Simulation summary

Formula & Space group & Method & Mass that the first step gives off as F2 [%] \\
\hline
Li2RhF7 & P4_2/m & r²SCAN & 7.6 \\